Calculated properties

compound  symmetry  system  functional  remark  result
Co substituted for a single top-layer N atom at the (100) face of TiN  -  Co relaxes off the site  rev-vdW-DF2  this method missed its lab check on pure metals; a lower state may have been missed; reference state: a lower magnetic state may have been missed  segregation energy relative to the equivalent site 4.3 Å below the surface (negative if this site is favored) -1.61 eV
the reaction Al(CH3)2* → Al(CH3)* + CH3* on Co(0001)  -  -  optB88-vdW//rev-vdW-DF2  the same calculation in rev-vdW-DF2 missed its lab check  E_a from the adsorbed reactant 0.06 eV
(Y, V) co-doped rutile TiO₂ with 1 Y and 1 V on Ti sites in 16 formula units  -  lowest arrangement found, stress-free, space group Cm, the ideal rutile cell's axes a ≤ b, single domain at 0 K and fixed strain  DFT (PBEsol)  the same calculation in r2SCAN+rVV10 missed its lab check; the rutile cell can't hold a distortion that may lower it; the cell is polar, so this may be a frozen ferroelectric's response; its symmetry isn't settled; undoped rutile TiO2 comes out much too soft  differential permittivity along c averaged over fields from −1 to +1 MV/cm 305; polarization change ΔP from 0 to 1 MV/cm along the stiffer of the ±c directions 21.91 μC/cm²; dielectric energy density at 1 MV/cm along the stiffer of the ±c directions 10.03 J/cm³; dielectric polarization induced by a c-axis bias of 1 MV/cm of the softer polarity 31.87 μC/cm²; electrostatic energy density stored under a field of 1 MV/cm applied in the softer sense of the c axis 15.54 J/cm³
gaseous BF3(OH2)  -  name: aquatrifluoroboron  binary-encounter-Bethe (BEB) theory on G0W0 levels//ωB97X-D3(BJ)  not checked against measurements  total ionisation cross section σ_ion for 200 eV electrons 6.72 Å²; total ionisation cross section σ_ion for 500 eV electrons 4.44 Å²; total ionisation cross section σ_ion for 1000 eV electrons 2.82 Å²
Ge-I  -  complex formed by substitutional indium and substitutional aluminum (In_Ge–Al_Ge), net spin 1 μB at charge -1 and 0 μB at charge -2  HISS  the pair isn't bound at some charges; from an extrapolated curve; such barriers missed their lab check, and real ones can be far lower  classical activation energy for hole capture at charge -2, from the CC diagram 0.37 eV
tetragonal TaTiN₂  I4₁/amd  nitrogen-vacancy-assisted migration of nitrogen-site bismuth, an ordered alloy  optB86b-vdW on r2SCAN geometries  not checked against measurements  vacancy–solute binding energy, positive for attraction 1.04 eV
amorphous indium-zinc oxide (1:3 In:Zn)  -  In atom (neighbours O at 2.07, 2.08, 2.17, 2.23 and 2.24 Å; nearest metal Zn at 3.08 Å; 3.94 Å from the defect) at an O vacancy (charge +2; the missing O was bonded to 3 In and 1 Zn; nearest metals In at 2.0 Å, Zn at 2.3 Å, In at 2.4 Å, In at 2.7 Å and In at 3.5 Å)  LAK ΔSCF on r2SCAN geometries  not checked against measurements; a learned potential made the glass; includes a lasting rearrangement of the glass; without the cell's charged background, about 0.2 eV higher per unit of positive charge  E_B(In 3d) − ⟨E_B(In 3d, defect-free film)⟩ 0.00 eV
amorphous indium-zinc oxide (1:2 In:Zn)  -  Zn atom (bonded to 4 O at 1.93 to 2.06 Å), defect-free, quenched sample 3  LAK on r2SCAN geometries  such values missed their lab check; a learned potential made the glass  QCC C_Q for Zn-67 -14.7 MHz
clean (0001)-oriented α-Al₂O₃ surface  -  C atom (bonded to O and Co; C-O 1.14 Å, C-Co 1.78 Å; one of 3 alike) of intact adsorbed dicobalt hexacarbonyl tert-butylacetylene, coverage 0.73 per nm²  HSE06 ΔSCF on r2SCAN+rVV10 geometries  not checked against measurements; a bond of the surface opens; less sure, as electrons probably drifted into a level that the hole pulls down  core-level C 1s binding-energy shift (relative to C bonded to O and Co in gaseous CCTBA, a mean over 6 such atoms) -0.05 eV
amorphous indium-zinc oxide (2:1 In:Zn)  -  O atom (neighbours Zn at 2.08 Å (which has 5 O), In at 2.11 Å (6 O), In at 2.11 Å (5 O), In at 2.50 Å (6 O)), defect-free, quenched sample 5, 1 eV broadening, energy scale calibrated to ZnO's measured peak  LAK with a full core hole on r2SCAN geometries  not checked against measurements; a learned potential made the glass  X-ray absorption cross-section σ at O K-edge peak 1 of 3 1.19 Mb; maximum cross-section σ_max of O K-edge absorption peak 2 of 3 0.82 Mb; O K-edge absorption cross section at the 3rd of 3 peaks 0.55 Mb
elementary step AlClF* + * → AlCl* + F* on NiAl(100) with Al termination  -  -  RPBE//rev-vdW-DF2  -  E_a from the adsorbed reactant 0.34 eV
bond scission of adsorbed CHC(O)O that gives CC(O)O* and H* on rhodium (100)  -  -  optB88-vdW//rev-vdW-DF2  not checked against measurements  reaction energy at infinite separation of the adsorbed species 0.17 eV